{"formula": "SnCdTe2", "sg": "R-3m, rhombohedral", "xc": "WC", "density of states within about 0.2 eV of the Fermi energy [states/eV per atom]": 0.261, "average Fermi velocity [10⁵ m/s]": 6.595}
{"formula": "GaSb", "sg": "I-4m2, tetragonal", "xc": "PBE", "density of states within about 0.2 eV of the Fermi energy [states/eV per atom]": 0.399, "average Fermi velocity [10⁵ m/s]": 11.96}
{"formula": "Al2NP", "sg": "R-3m, rhombohedral", "xc": "revPBE", "density of states within about 0.2 eV of the Fermi energy [states/eV per atom]": 0.199, "average Fermi velocity [10⁵ m/s]": 8.005}
{"formula": "ε-FeSi-type NiSi(001) surface", "case": "4.5 Å thick film", "xc": "r²SCAN", "density of states within about 0.2 eV of the Fermi energy [states/eV per atom]": 0.384}